Simulation summary

## cubic HfO2
PBE results
remark: doubtful
elastic modulus C11: 555.5 GPa

## Ti2PbBaO6 in Pmm2, orthorhombic, under biaxial strain of -0.8% in the (010) plane
PBEsol results
a-axis length: 3.903 Å
b: 7.899 Å
unit cell dimension c: 4.057 Å
crystal density: 7.120 g/cm^3
average nearest-neighbor distance: 2.045 Å
min. Pb–1NN distance: 2.522 Å

## V2CO in R-3m
PBEsol results
mean density of states in a window of roughly ±0.2 eV centred on EF: 0.532 states/eV per atom
average band velocity magnitude at EF: 4.018 10⁵ m/s

## AuAlTi2O6 in Pmm2
LAK results
CBM effective mass: 2.78 m₀